Computed values

Within r²SCAN+rVV10, P21/c HfO2 co-doped with 6.25% Sc on the cation sublattice and 3.12% F on the anion sublattice (stress-free, one quasi-random Hf30Sc2O62F2 cell) is found to have a crystallographic density of 9.802 g cm⁻³ and an ω_eff of the polar phonons of 347 cm-1.
the first transition state in the aqueous cleavage of the Si-N bond of Si(SiH3)(NH2)2-NHSiH3 (a cluster model of silicon-rich nitride) by water (3 further explicit waters, in pure water, associative path; at this point: Si-O forms) was studied in ωB97M-V/SMD//B3LYP-D4, where its Si–N(leaving group) Wiberg bond index equals 0.81, its q_IAO(central Si) equals 1.34 e, its IAO charge on the leaving N equals -1.18 e and its Wiberg index of the developing Si···O bond equals 0.11.
A surface O atom (bonded to 3 Ru, and to Hf of the adsorbate; 0.2 Å above the adsorbate-free surface's top heavy atom) beside reacted HfCp2Me2 (split into C11H13Hf (on O) and CH3 (on Ru)) on Ru(0001)-(2×2) with 0.25 ML of O in hcp sites (coverage 0.99 per nm²) was studied in PBEsol ΔSCF on r²SCAN+rVV10 geometries (remark: its lab check passed, but had no case like this; other products may be lower), where its O 1s core-level binding energy (CLBE, Fermi-level reference, aligned to one measured peak) equals 530.91 eV.
Within HSE06 on r²SCAN geometries, an O atom (neighbours Ga at 1.90 Å (which has 4 O), Zn at 1.96 Å (3 O), Zn at 2.08 Å (4 O), In at 2.26 Å (5 O); 2.98 Å from the defect) at an O vacancy (charge +2; the missing O was bonded to 1 In and 2 Zn; nearest metals Zn at 2.2 Å, In at 2.6 Å, Zn at 2.9 Å, Zn at 3.2 Å and In at 3.2 Å) in amorphous oxide with a metal composition of In:Ga:Zn = 3:1:2 (remark: such values missed their lab check; a learned potential made the glass) is found to have an electric quadrupole coupling constant C_Q of the O-17 nucleus of 2.58 MHz and an EFG asymmetry parameter η of 0.62.
the formation of CO* and O* from CO2* on the Mo/N-terminated β-Mo2N(001) slab was studied in rev-vdW-DF2 (remark: this method missed its lab check; the barrier may be too low, as DFT didn't follow the whole path), where its activation energy from the adsorbed reactant equals 0.58 eV and its Ea,app (from the gas-phase reactant) equals -1.35 eV.
the gas-phase dissociation TaMeCl4⁺ → TaCl4⁺ + CH3 was studied in ωB97M-V//ωB97X-D3(BJ) (remark: not checked against measurements), where its fragmentation energy at 0 K equals 0.41 eV.
Within r²SCAN, polar orthorhombic ZrO2 containing Sn on 6.25% of cation sites and uncompensated V_O on 1.56% of O sites (stress-free, one quasi-random Zr30Sn2O63 cell, single domain, axis 1 the long one and 3 along the polarization as counted from fluorite) (remark: not checked against measurements) is found to have an elastic constant C44 of 80 GPa, an elastic constant C55 of 71 GPa and an elastic constant C66 of 107 GPa.
Within TASK, O vacancy near the amorphous SiO2/amorphous InGaZnO4 interface (1.2 Å into the amorphous InGaZnO4 from interface 2) (remark: one site in one model; the glass itself may hold the carrier; an unsure charge correction; the same calculation in HSE06 missed its lab check) is found to have an ε(0/-2) − E_VBM, a-InGaZnO4 of 2.05 eV.
Within r²SCAN + T-matrix and Boltzmann transport, a F atom occupying a C lattice site (F_C) in 3C-SiC (space group F-43m) (charge +3, no free-carrier scattering, 1e20 defects/cm³) (remark: this method missed its lab check on dopants that give free carriers; the defect's scattering is probably a little low; rough, as a distortion around the defect is nearly unstable) is found to have a lattice thermal conductivity suppression (1 − κL/κL,0) at room temperature of 57 % and a thermal resistivity increment ΔW (300 K) of 2.6 m K/kW.
the H2 interstitial in amorphous In-Zn oxide with a cation ratio of In:Zn = 2:1 (mean over sites beside voids, Fermi level at the conduction band minimum, against H2 gas) was studied in HSE06 (relaxed in HSE06) (remark: a learned potential made the glass; not checked against measurements), where its formation energy (charge 0, where H2 splits as it settles) equals -0.18 eV and its energy to form the defect with net charge 0 and H2 intact equals 0.36 eV.
An As atom (bonded to 4 Ga at 2.45 to 2.46 Å; 2.1 Å into the GaAs from the interface) in a stack of fully strained In0.5Ga0.5P on (001) GaAs was studied in r²SCAN ΔSCF on HSE06 geometries (remark: atoms' shifts narrowly missed their lab check; one small model of the interface; the alloy is an ordered stand-in), where its EB − ⟨EB⟩ for As 3d (average taken inside the GaAs) equals 0.00 eV.
Within r²SCAN+rVV10//rev-vdW-DF2, H2 adsorbed on the Mo(111) surface (remark: the same calculation in rev-vdW-DF2 missed its lab check on binding energies) is found to have a free energy of adsorption with harmonic vibrational contributions at 200 °C and 10 Pa of 0.64 eV, a free energy of adsorption with harmonic vibrational contributions at 300 °C and 10 Pa of 0.83 eV and a free energy of adsorption with harmonic vibrational contributions at 400 °C and 10 Pa of 1.02 eV.